First-principles data

r²SCAN gives a (11-20)-oriented trigonal Sr₂Ca₄La surface [P3m1, #156] (7.8 Å thick film) a surface energy σ of 0.48 J/m2.
HSE06 gives a (11-20)-oriented rhombohedral Pb₂CdSnTe₄ surface [R3m, #160] (11.2 Å thick film) a surface energy σ of 0.25 J/m2.
EAM (force field) predicts that a (100)-oriented tetragonal Fe₄CoPt₃ surface [I4/mmm, #139] (7.5 Å thick film) has a surface energy σ of 2.53 J/m2.
PBEsol gives a (11-20)-oriented trigonal Li₂BaSrSb₂ surface [P-3m1, #164] (7.2 Å thick film) a surface energy σ of 0.70 J/m2.
r2SCAN+SOC predicts that the (11-20) surface of V4AuAsN2 [P-6m2] (7.5 Å film) (remark: doubtful: it includes the strain energy of another functional's geometry) has a surface energy σ of 1.78 J/m2.
PBEsol gives the (110) surface of Sc4NiCu3 [P4/mmm] (6.7 Å film) a surface energy σ of 1.47 J/m2.
r²SCAN predicts that a (110)-oriented cubic HgSnBi₂ surface [Fm-3m, #225] (5.4 Å thick film) has a surface energy σ of 0.15 J/m2.
PBEsol gives a (100)-oriented paramontroseite vanadium dioxide surface (4.6 Å thick film) a surface energy σ of 0.53 J/m2.
PBEsol gives a (100)-oriented tetragonal PdZn₃ surface [I4/mmm, #139] (7.4 Å thick film) a surface energy σ of 1.48 J/m2.
r²SCAN predicts that a (101)-oriented alpha-copper(I) tetrabromoaluminate surface (10.0 Å thick film) has a surface energy σ of 0.09 J/m2.
SevenNet-l3i5 (machine-learned potential) gives a (100)-oriented tetragonal LaCu₂P₂ surface [I4/mmm, #139] (11.6 Å thick film) a surface energy σ of 0.87 J/m2.
revTPSS gives the (110) face of monoclinic strontium metavanadate (SrV₂O₆) [C2/m, #12] (13.4 Å thick film) (remark: doubtful: it includes the strain energy of another functional's geometry) a surface energy σ of 0.44 J/m2.
vdW-DF2 gives a (11-20)-oriented hexagonal Ti₂PBi surface [P6₃/mmc, #194] (5.4 Å thick film) (remark: doubtful: it includes the strain energy of another functional's geometry) a surface energy σ of 1.07 J/m2.
SevenNet-l3i5 (machine-learned potential) gives a (0001)-oriented hexagonal TaPd₃ surface [P6₃/mmc, #194] (11.5 Å thick film) a surface energy σ of 1.13 J/m2.
HSE06 gives a (111)-oriented L12 YbIn₃ surface (7.9 Å thick film) (remark: doubtful: it includes the strain energy of another functional's geometry) a surface energy σ of 0.66 J/m2.
PBEsol gives a (10-11)-oriented rhombohedral Ag₄In surface [R-3m, #166] (7.7 Å thick film) a surface energy σ of 0.78 J/m2.